PBEsol ΔSCF on r2SCAN+rVV10 geometries run on bare RuAl(110), surface Ru atom (bonded to 6 Al and 4 Ru, and to C and Si of the adsorbate; 0.2 Å above the adsorbate-free surface's top heavy atom) beside reacted SiHMe3 (split into C2H6Si (on Ru), H (on Ru) and CH3 (on Ru)), coverage 1.00 per nm² (remark: its lab check passed, but had no case like this; its calibration, in a metal, may not carry over; other products may be lower) finished: binding energy of the Ru 3d5/2 photoemission line (zero at the Fermi level, calibrated using one measured line) = 279.06 eV